Computed values

PBEsol ΔSCF on r2SCAN+rVV10 geometries gives a surface W atom (bonded to 10 W, and to Ru of the adsorbate; level with the adsorbate-free surface's top heavy atom; one of 2 alike) beside intact adsorbed RuCp2 on clean W(110) (coverage 0.88 per nm²) (remark: its lab check passed, but had no case like this; partly dissociated, with a bond stretched by over 18%) a W 4f7/2 core-level binding energy (CLBE, Fermi-level reference, aligned to one measured peak) of 31.26 eV and a ΔE_B(W 4f7/2) relative to the substrate line of -0.13 eV.